Within r²SCAN, Sc substituting for Al at the Σ5 (310)[001] symmetric tilt grain boundary in L1_2-Al3Sc (Al-site substitution 0.9 Å off the boundary plane, one antisite per 1.06 nm² of boundary) (remark: not checked against measurements) is found to have a segregation energy from a substitutional site in bulk Al3Sc (negative if bound) of -1.28 eV.